Computed values

orthorhombic HfO2 in Pca21, complex formed by interstitial H and interstitial H, lowest-energy configuration for each charge state / DFT-HSE06 (remark: not checked against measurements) / transition level above the valence band top at a hydrostatic volume change of -1.5% (0/-2) 4.098 eV / transition level above the valence band top at a hydrostatic volume change of +1.5% (0/-2) 4.078 eV / transition level above the valence band top at -2% biaxial strain in the (001) plane (0/-2) 3.964 eV / transition level above the valence band top at +2% biaxial strain in the (001) plane (0/-2) 4.149 eV / transition level above the valence band top at -1% strain under uniaxial stress along [100] (0/-2) 4.035 eV / transition level above the valence band top at +1% strain under uniaxial stress along [100] (0/-2) 4.137 eV
Ir growth on Ir(111) by thermal ALD with (EtCp)Ir(chd)–O2–NH3 cycles, doses: 10 Pa for 2 s then 100 Pa for 10 s then 100 Pa for 10 s, with 5 s purges, chd: 1,3-cyclohexadiene / a mean-field microkinetic model on rev-vdW-DF2 (worse than guessing on published processes) (remark: this model missed its lab check; the model has no sink for the precursor's carbon, so any that stays limits growth; self-limited growth) / net Ir growth per cycle (300 °C) 1.4 atoms/nm²
fluorine-doped penta-PdSe2 monolayer, fluorine on the selenium site, free-standing / dielectric-dependent range-separated hybrid r²SCAN (remark: a charge is only barely stable) / most stable charge with Fermi level in mid gap 0.00 e / highest stable charge 1 e / lowest stable charge -1 e
clean (10-10)-oriented AlN surface, surface Al atom (bonded to 3 N, and to F of the adsorbate; 0.1 Å below the adsorbate-free surface's top heavy atom) beside intact adsorbed SF6, at a coverage of 1.08/nm² / r²SCAN on r²SCAN+rVV10 geometries (remark: at best metastable, as a reacted form is lower) / Bader charge of Al (ground state) 2.39 e / Bader charge of Al (with the core hole, counting its charge) 2.66 e
Cl-loss channel forming SbO⁻ in DEA to gaseous SbOCl / B2GP-PLYP-D3(BJ)//ωB97X-D3(BJ) (remark: not checked against measurements) / thermochemical threshold energy at 0 K 1.93 eV
hydroxylated α-Al2O3(0001) surface with 15.3 bridging OH groups per nm², band of the bend of CH bonded to two C and Hf (mixed with the C-C stretch of CH bonded to two C and Hf; the highest in wavenumber of 8 such; one mode per cell) at the reacting site after the step O-H* + Hf(MeCp)2Me(OMe) → O-Hf(MeCp)2(OMe)* + CH4, in-plane cell area of 1.4 nm² / r²SCAN+rVV10 (remark: not checked against measurements; the product may have lower forms) / infrared intensity (per cell, field normal to the surface) 0.0 km/mol
clean TiN (100) facet, reaction Mo(NtBu)2(NMe2)2 → Mo(NtBu)2(NMe2)* + NMe2* (Mo(NtBu)2(NMe2)2 = bis(tert-butylimido)bis(dimethylamido)molybdenum), A = 1.78 nm² per cell / optB88-vdW//r²SCAN+rVV10 (remark: not checked against measurements) / reaction energy (from the separated reactants to the adsorbed products) -3.75 eV
Pca2_1 Hf0.5Zr0.5O2 (011) slab in vacuum (8 cation layers), polar axis along c, alternating Hf and Zr planes, 2 OH⁻ adsorbed on the positive surface and 2 H⁺ on the negative surface per 37 Å² cell / r²SCAN+rVV10 (remark: not checked against measurements) / mean cation Bader charge in cation layer 7 (counted from the polarization's positive face) 2.66 e / mean cation Bader charge in cation layer 8 (counted from the polarization's positive face) 2.60 e
the aqueous equilibrium [Sn(OH)6]²⁻ + H2O2 ⇌ [Sn(HO2)(OH)5]²⁻ + H2O, ligand, in any protonation state: peroxide / PBE0-D3(BJ)/SMD//B3LYP-D4 with no outer waters (remark: not checked against measurements, and ωB97M-V/SMD's mean absolute error on binding constants is 8.1 log units) / log10 of the equilibrium constant at 25 °C 2.6
gas-phase oxidative addition Mo(CH2CHCH2)Cp(CO) + Si2H6 → Mo(CH2CHCH2)(SiH3)2Cp(CO) / r²SCAN-D4//ωB97X-D3(BJ) (remark: the same calculation in ωB97M-V missed its lab check on activation energies; part of the path wasn't followed, so the barrier may be higher) / transition-state enthalpy at 298 K (relative to the separated reactants, singlet path, step 1 of 2) -6.9 kJ/mol
zinc blende Ge0.5Si0.5, Ge-site Co / DD-RSH-CAM (remark: this method missed its lab check on levels) / zero phonon line (hole capture at charge -1) 0.56 eV / relaxation energy (hole capture at charge -1) 0.12 eV / mean phonon energy (hole capture at charge -1) 35 meV / lower bound on the Huang Rhys factor (hole capture at charge -1) 3.3 / classical barrier to nonradiative capture (hole capture at charge -1) 0.43 eV / emission peak if radiative (hole capture at charge -1) 0.45 eV
aluminum and molybdenum co-doped ZrO2, monoclinic P21/c polymorph, 12.5% and 6.25% of cation sites respectively, fully relaxed Zr26Al4Mo2O64 supercell, one special quasi-random structure / r²SCAN+rVV10 (remark: the monoclinic phase is strongly distorted) / effective coordination number of Al 4.9 / mean bond length of Al 1.893 Å / effective coordination number of Zr 6.4 / mean bond length of Zr 2.124 Å / effective coordination number of Mo 4.9 / mean bond length of Mo 1.886 Å
acetylacetone (enol) adsorbed on bare β-Si3N4(0001), non-dissociative adsorption, θ = 0.67 nm⁻² / r²SCAN+rVV10 (remark: not checked against measurements; the surface is metastable, as it has a lower form; at best metastable, as a reacted form is lower in r2SCAN+rVV10) / adsorption energy (negative if bound) -3.88 eV
asymmetric 85° (1 -1 0 1)/(-5 6 -1 -7) grain boundary in hcp Ru / DFT-PBEsol (remark: not checked against measurements) / grain boundary energy 1.96 J/m²
dissociation of S(O)H2 into S(O)H and H in the gas phase / CCSD(T)//ωB97X-D3(BJ) (remark: not checked against measurements) / bond dissociation energy at 0 K 2.41 eV
one Na atom on free-standing monolayer 1H-MoS2 with two neighbouring S vacancies in the upper face, where it lands from above, in a periodic sheet of 79 atoms / r²SCAN+rVV10 / highest filled level relative to the vacuum (on the atom's side) -4.92 eV / lowest empty level relative to the vacuum (on the atom's side) -4.45 eV
amorphous GaZnO_x (Ga/Zn = 5/1), Ga atom (neighbours O at 1.83, 1.86 and 1.88 Å; H at 1.57 Å; nearest metal Zn at 2.96 Å; 1.57 Å from the defect) at an O vacancy holding two H (charge +2; as one H on metal and a hydroxyl; the missing O was bonded to 2 Ga and 2 Zn; nearest metals Ga at 1.8 Å, Zn at 2.2 Å, Ga at 2.3 Å, Zn at 2.5 Å and Ga at 3.2 Å) / DFT-r2SCAN (remark: such values missed their lab check; a learned potential made the glass) / quadrupole coupling C_Q of ⁷¹Ga 21.2 MHz / field-gradient asymmetry η 0.82
gaseous CH2tBu, name: neopentyl radical / CCSD(T)//ωB97X-D3(BJ) (remark: not checked against measurements) / vertical ionization energy 8.21 eV / adiabatic ionization energy (the cation is rearranged) 6.60 eV / anion vertical detachment energy 0.56 eV
NH2 overlayer on Pt(111), in-plane cell area 1.29 nm² / r²SCAN+rVV10//rev-vdW-DF2 / mean formation energy per adsorbate (0.8 per nm², against NH3(g) and H2(g)) -0.31 eV / mean formation energy per adsorbate (3.1 per nm², against NH3(g) and H2(g)) -0.19 eV / mean formation energy per adsorbate (4.7 per nm², against NH3(g) and H2(g)) -0.08 eV / mean formation energy per adsorbate (6.2 per nm², against NH3(g) and H2(g)) 0.03 eV / mean formation energy per adsorbate (9.3 per nm², against NH3(g) and H2(g)) 0.15 eV / mean formation energy per adsorbate (10.9 per nm², against NH3(g) and H2(g)) 0.21 eV
clean (110) surface of W, reaction SiH3* → SiH2* + H* (further dissociation; following SiH4 → SiH3* + H*; the grafted Si is bonded to three W of the surface), A = 1.13 nm² per surface cell / r²SCAN+rVV10 / Bader charge of the reacting Si atom at the transition state 0.90 e / Bader charge of the reacting H atom at the transition state -0.36 e
anatase TiO2 in I41/amd, Ti-site Sn, +1 charge state, S = 1/2, near-C2v symmetry / r²SCAN on HSE06 geometries / net spin on all the O atoms 1.07 electrons / net spin on all the Sn atoms -0.01 electrons / net spin on all the Ti atoms -0.06 electrons
isolated system of one neutral germanium atom and one neutral palladium atom, lowest-energy state found, separate α and β spatial orbitals / scalar-relativistic LDA (remark: unlike r2SCAN's) / net number of unpaired spins (1.3 Å apart) 0.00
Sc-doped antipolar orthorhombic Pbca ZrO2 with 6.25% Sc on the cation sites and 1.56% charge-compensating O vacancies on the O sites, polar-phase (111) in-plane lattice, ε∥ = -2%, this phase in its lowest-energy epitaxial orientation, single quasirandom Zr30Sc2O63 supercell / HSE06 on r²SCAN+rVV10 geometries (remark: not checked against measurements) / highest filled level relative to the polar Pca21 film's (aligned at the anions) -0.09 eV / lowest empty level relative to the polar Pca21 film's (aligned at the anions) -0.09 eV
wurtzite GaN in P63mc, interstitial Ni, charge +1, spin 1/2, about Cs symmetry, nucleus: Ga with 4 N at 1.93 to 1.95 Å, 3.84 Å from the atom with the most spin / r²SCAN on HSE06 geometries / quadrupole coupling eQVzz/h of ⁶⁹Ga 8.03 MHz / net spin on the atom (in its Voronoi cell) 0.000 electrons